PBEsol gives IrAgCoCu (P3m1) an energy of formation of 0.18 eV/atom. HSE06 predicts that PbGe$_3$Se$_6$ (Pm) has a density of states within about 0.2 eV of the Fermi level of 0.222 states/eV per atom. optB88-vdW gives C$_8$H$_{12}$O$_4$ (P$\bar{1}$) (external pressure of 4 GPa) (remark: doubtful) a hole mass (harmonic mean over directions) of 2.160 m_e. HSE06 predicts that ScBiO$_4$ (Cmmm) (+1% equibiaxial strain in (010), other strain components zero) has a mean distance to the nearest neighbour of 2.096 Å, a shortest distance from O to its first shell of neighbours of 2.063 Å and a longest distance from O to its first shell of neighbours of 2.144 Å. Experimentally, K3AlF6 (I41/a) has a formation enthalpy of -795 kcal/mol, or -3.45 eV/atom (298 K). PBEsol gives K$_3$AlF$_6$ (R$\bar{3}$) an energy of formation of -3.19 eV/atom. PBEsol predicts that BaMg$_2$Si$_2$O$_7$ (C2/c) (+4.5% equibiaxial strain in (001), other strain components zero) (remark: without LO-TO splitting) has a top optical phonon of 1016 cm-1. r2SCAN gives Ti$_3$O (R32) (external pressure of 6 GPa) a lattice constant a of 5.079 Å, a lattice constant c of 28.31 Å, a density of 5.029 g/cm³, a mean distance to the nearest neighbour of 2.051 Å, a shortest distance from O to its first shell of neighbours of 2.050 Å and a longest distance from O to its first shell of neighbours of 2.055 Å. HSE06 predicts that Cd$_2$Hg$_2$SeTe$_3$ (P1) has a theoretical band gap of 0.34 eV. PET-MAD-S 1.6 (machine-learned potential) gives Al6PAs2Sb3 (Cm) an elastic Debye temperature of 330.8 K. r2SCAN predicts that Bi$_2$Sn$_3$Sb$_6$ (R3m) has an energy of formation of 0.03 eV/atom. PBEsol predicts that Ag$_6$SnSO$_8$ (I4$_1$/amd) has a volume of 14.1 Å³/atom. In the lab, unstrained PdCu3 (L1_2 (AuCu3 type), Pm-3m) shows a = 3.7 Å (composition approximate). r2SCAN predicts that L12 PdCu3 (Pm-3m) (-3% uniaxial strain along [111]) has a lattice constant a of 3.665 Å, a density of 10.03 g/cm³, a mean distance to the nearest neighbour of 2.557 Å, a shortest distance from Pd to its first shell of neighbours of 2.557 Å, a longest distance from Pd to its first shell of neighbours of 2.625 Å and a mean transverse strain of 0.973 %. PBEsol predicts that Al4Zr2C5 (R-3m) has a density of states within about 0.4 eV of the Fermi level of 0.174 states/eV per atom. optB86b-vdW+U predicts that InCuO (R-3m) has a theoretical band gap of 0.00 eV. HSE06 gives YCoGa$_5$ (P4/mmm) a volume of 16.9 Å³/atom. HSE06 predicts that Ba2Fe2OSe2Br2 (I4/mmm) (remark: doubtful) has a theoretical band gap of 0.98 eV. HSE06 gives Al8P5As3 (Amm2) (Amm2 order with 38% unlike pairs) a theoretical band gap of 2.06 eV. MACE-MPA-0 (machine-learned potential) gives LuCuP$_2$ (P4/nmm) an energy of formation of -0.86 eV/atom. r2SCAN predicts that ZnZrF6 (P-31c) has an energy of formation of -3.49 eV/atom. r2SCAN predicts that Nb$_3$WAl$_2$B$_2$ (P3m1) has a volume of 14.8 Å³/atom. HLE17 gives CaPtO3 (P63mc) (remark: doubtful) a mean electron mass of 6.05 m_e. WC gives SrCa$_2$N$_2$ (P$\bar{3}$m1) a hole mass (harmonic mean over directions) of 1.442 m_e, a shear modulus (Hill average) of 33.82 GPa, a Young's modulus (Hill average) of 87.57 GPa, an elastic constant C11 of 133.7 GPa and an elastic constant C12 of 53.83 GPa. r2SCAN gives Mn2Fe2Al7 (C2/m) a density of 4.451 g/cm³, a mean distance to the nearest neighbour of 2.479 Å, a lattice constant a of 6.299 Å, a lattice constant b of 7.739 Å, a lattice constant c of 6.489 Å and a β of the conventional cell of 104.5 °. HSE06+D3(BJ) predicts that Sb$_4$Se$_3$ (R$\bar{3}$m) (+3% equibiaxial strain in (0001), other strain components zero) has an energy relative to the unstrained cell of 18.94 meV/atom and a mean in-plane stress, positive in tension of 3.682 GPa.